| Crystal | Symmetry | Case | Theory | Remark | Surface energy [J m-2] |
|---|---|---|---|---|---|
| ScHfSi | P6₃/mmc | (101̄0)-oriented surface, film thickness 4.0 Å | DFT (PBEsol) | - | 1.65 |
| WAlN2 | P3m1 | (11-20) surface, 7.4 Å film | AM05 | doubtful: it includes the strain energy of another functional's geometry | 1.55 |
| TiSi | Cmmm | (010)-oriented surface, film thickness 6.1 Å | DFT-LDA | - | 1.43 |
| rutile-type VF₂ | - | (001)-oriented surface, film thickness 4.9 Å | CHGNet 0.3.0 (machine-learned potential) | - | 0.79 |